We ran PET-OMAD-S (machine-learned potential) on the (100) surface of CaTiIr2Ge [I-4m2] (4.0 Å film) and found that its E_surf is 1.42 J/m². We ran DFT (PBEsol) on Cd replacing Bi (Cd_Bi) (site 1 of 2) in rhombohedral RuBi2CaO6 [R3] (1 in 6) and found that its substitution energy is -0.07 eV.